hybrid DFT (HSE06) gives ordered Mg$_{0.25}$Zn$_{0.75}$GeAs$_{2}$ [P1] (in the MgZn$_{3}$Si$_{4}$As$_{8}$ lattice) (remark: without LO-TO splitting) a highest-frequency Γ mode without LO–TO splitting of 336 cm⁻¹.
PET-OMat-S (machine-learned potential) gives ordered Hg$_{0.5}$Zn$_{0.5}$SnSb$_{2}$ [I-4] (pressure: 4.5 GPa) (remark: without LO-TO splitting) a highest-frequency Γ mode without LO–TO splitting of 208 cm⁻¹.